Calculated properties

compound & case & method & remark & ΔE_ads for the molecularly adsorbed state (negative = stable) [eV] \\
\hline
amorphous SiO2 with 4.1 OH per nm² & tricarbonyl(trimethylenemethane)ruthenium adsorbed on a full inhibitor layer of tris(dimethylamino)(methyl)silane (bound by SiMe(NMe2)3 + H* → SiC5H15N2* + C2H7N; 1.4 per nm²), less one molecule per cell,, 1.45 nm² cell & ωB97M-V//r2SCAN+rVV10 & not checked against measurements; one patch of a glass that a learned potential made; the slab has a lower form & -0.85 \\
amorphous HfO2 with 6.7 OH per nm² & MoO2Br2 adsorbed, 1.19 nm² cell & r2SCAN+rVV10 & not checked against measurements; one patch of a glass that a learned potential made & -2.01 \\
clean W(110) & (cyclopentadienyl)tris(dimethylamido)hafnium adsorbed on a full inhibitor layer of butanoic acid (bound by nPrCOOH → C4H7O* + O* + ½ H2; 4.0 per nm²), 1.48 nm² cell & rev-vdW-DF2//r2SCAN+rVV10 & not checked against measurements & -0.88 \\
bare Cu(111) & AlCl3 adsorbed on a full inhibitor layer of butanethiol (bound by BuSH → C4H9S* + ½ H2; 6.1 per nm²), less one molecule per cell,, 1.48 nm² cell & r2SCAN+rVV10 & not checked against measurements; the adsorbed precursor has a lower state, perhaps behind a barrier & -0.58 \\
bare Mo(110) & bis(ethylcyclopentadienyl)ruthenium adsorbed on a full inhibitor layer of pyridine (bound by pyridine → C5H4N* + ½ H2; 4.6 per nm²), less one molecule per cell,, 1.54 nm² cell & rev-vdW-DF2//r2SCAN+rVV10 & not checked against measurements & -0.80 \\
amorphous Ta2O5 surface bearing 4.7 OH groups per nm² & HfCl4 adsorbed on a full inhibitor layer of (dimethylamino)trimethylsilane (bound by SiMe3(NMe2) + H* → SiC3H9* + C2H7N; 3.9 per nm²), 1.27 nm² cell & ωB97M-V//r2SCAN+rVV10 & not checked against measurements; one patch of a glass that a learned potential made; the slab has a lower form & -0.48 \\
amorphous Al2O3 surface bearing 7.2 OH groups per nm² & trimethylgallium adsorbed on a full inhibitor layer of (dimethylamino)trimethylsilane (bound by SiMe3(NMe2) + H* → SiC3H9* + C2H7N; 2.7 per nm²), 1.11 nm² cell & HSE06-D3(BJ)//r2SCAN+rVV10 & not checked against measurements; one patch of a glass that a learned potential made; the slab has a lower form & -0.67 \\
hydroxylated monoclinic ZrO2(-111), with 4.5 bridging OH per nm², carrying the product of MoCl5 → MoCl4* + Cl* & H2 adsorbed, 1.33 nm² cell & optB88-vdW//r2SCAN+rVV10 & not checked against measurements; the precursor's own reaction is doubtful; the reference surface relaxed to a lower form & -0.14 \\
clean (001) surface of C54-type TiSi2 & MoCl5 adsorbed on a full inhibitor layer of aniline (bound by aniline → C6H6N* + H*; 4.5 per nm²), 1.57 nm² cell & optB88-vdW//r2SCAN+rVV10 & not checked against measurements; the adsorbed precursor is ionized, so this holds only at about one per cell; the slab has a lower form & -0.97 \\
clean TiN(100) surface & (cyclopentadienyl)indium adsorbed, 1.16 nm² cell & r2SCAN+rVV10 & not checked against measurements; its electronic state is in doubt & -0.78 \\
clean Pt(111) & tricarbonyl(trimethylenemethane)ruthenium adsorbed on a full inhibitor layer of (dimethylamino)trimethylsilane (bound by SiMe3(NMe2) → SiC5H14N* + ½ H2; 1.8 per nm²), less one molecule per cell,, 1.67 nm² cell & optB88-vdW//r2SCAN+rVV10 & not checked against measurements & -3.52 \\
Cu2O(100) surface bearing 5.6 bridging OH groups per nm², representing the native oxide of copper & MoCl5 adsorbed on a full inhibitor layer of butylphosphonic acid (bound by BuPO3H2 + OH* → PC4H10O3* + H2O; 5.6 per nm²), 1.43 nm² cell & r2SCAN+rVV10 & not checked against measurements; the adsorbed precursor is ionized, so this holds only at about one per cell & -0.85 \\
clean Ru(0001) & RuO4 adsorbed on a full inhibitor layer of pivalic acid (bound by tBuCOOH → C5H9O2* + ½ H2; 3.8 per nm²), 1.57 nm² cell & optB88-vdW//r2SCAN+rVV10 & not checked against measurements; its electronic state is in doubt; the inhibitors move aside, over an unknown barrier & -4.17 \\
β-Si3N4(0001) with 6.0 × 10¹⁴ cm⁻² OH and 6.0 × 10¹⁴ cm⁻² NH & pyridine adsorbed, 1.50 nm² cell & optB88-vdW//r2SCAN+rVV10 & not checked against measurements; the slab has a lower form & -0.89 \\
amorphous MoO3 with 4.1 OH per nm² (a model of molybdenum's native oxide) & MoO2Cl2 adsorbed on a full inhibitor layer of aniline (bound by aniline + OH* → C6H6N* + H2O; 2.7 per nm²), less one molecule per cell,, 1.46 nm² cell & HSE06-D3(BJ)//r2SCAN+rVV10 & not checked against measurements; a structure isn't fully relaxed; one patch of a glass that a learned potential made & -1.13 \\
H-passivated Si(100)-2×1 with each dimer atom bonded to one H & PH3 adsorbed, 1.18 nm² cell & optB88-vdW//r2SCAN+rVV10 & not checked against measurements & -0.26 \\